* SrAg2SnS4 (space group I222): DFT (r2SCAN) sulfur 3p band centre (filled states only, valence band top at zero) -3.78 eV
* rhombohedral OsTlF$_6$ (space group R$\bar{3}$m, no. 166): DFT (r2SCAN) electron effective mass m* 20.00 m0
* orthorhombic Cr$_2$MnSbO$_8$ (space group Cmmm, no. 65): r2SCAN+U L* 52, CIELAB a* -2, b* (CIELAB color) -6, CIELAB chroma C* 7
* monoclinic Na$_2$NbO$_6$As (space group C2/c, no. 15): DFT (r2SCAN) mean Bader basin volume V$_{Bader}$ of Na 8.8 Å3, mean Bader basin volume V$_{Bader}$ of Nb 9.3 Å3, mean Bader basin volume V$_{Bader}$ of As 8.0 Å3, mean Bader basin volume V$_{Bader}$ of O 16.6 Å3
* YRhGe (space group Pnma): DFT (r2SCAN) Y 4d projected DOS at the Fermi level (states/eV per Y atom) 0.42, Rh 4d projected DOS at the Fermi level (states/eV per Rh atom) 0.38, Ge 4s projected DOS at the Fermi level (states/eV per Ge atom) 0.024, Ge 4p projected DOS at the Fermi level (states/eV per Ge atom) 0.30
* tetragonal Pt$_9$Mn$_2$Sb (space group P4/mmm, no. 123): DFT (r2SCAN) manganese 3d occupation number per atom 5.5, occupied Mn 3d band center relative to the Fermi level -2.85 eV, platinum 5d occupation number per atom 9.0, occupied Pt 5d band center relative to the Fermi level -3.44 eV, antimony 5s occupation number per atom 1.7, occupied Sb 5s band center relative to the Fermi level -10.07 eV
* tetragonal PtSr$_2$N$_2$ (space group I4/mmm, no. 139): hybrid DFT (HSE06) computed smallest direct band-gap energy E$_g$,dir 1.41 eV
* orthorhombic KCsS$_3$ (space group Cmc2$_1$, no. 36): r2SCAN+rVV10 electron effective mass along the a axis 0.41 m0, electron effective mass along [001] 0.78 m0, effective electron mass in the b direction 3.5 m0